- InAlP2 (P-4m2) with Sn on 3.12% of the Al sites (3.4×10²⁰ cm⁻³), ordered alloy, periodic array of neutral dopants, at the undoped r2SCAN lattice, no spin-orbit coupling: TASK on r2SCAN geometries (remark: not checked against measurements) calculated mean energy of the majority-spin Sn s level in the gap (above the valence band edge) 2.13 eV, calculated bottom of the majority-spin Sn s level in the gap (above the valence band edge) 1.95 eV, calculated top of the majority-spin Sn s level in the gap (above the valence band edge) 2.19 eV, filling of the majority-spin Sn s level in the gap 98 %, share on Sn of the majority-spin Sn s level in the gap 30 %